First-principles data

When Ti₂Sn₃S₄Se₆ (space group Cm, no. 8) is calculated with r²SCAN+D3(BJ) (remark: doubtful), the mh* (harmonic average over directions) is 0.393 m_0.